Computed values

Compound & Symmetry & Theory & V/N [Å^3/atom] \\
\hline
ZnLa2Ca & P4mm, No. 99 & r2SCAN & 32.1 \\